DFT-PBEsol run on Ir2P3N in P21 finished: ΔE_mix vs. P21/c IrN2 and P21/c IrP2 = 166.4 meV/atom, directionally averaged hole effective mass (harmonic mean) = 0.311 mₑ
hybrid DFT (HSE06) run on triclinic Ir4P5N3 in P1 finished: ΔE_mix vs. P21/c IrN2 and P21/c IrP2 = 112.3 meV/atom